First-principles data

4H-SiC in P63mc; DFT-PBEsol; calculated smallest valence-to-conduction band gap at the same k-point: 3.245 eV; vs experimental value: SiC (3C, F-43m): smallest direct gap 6.0 eV (298 K)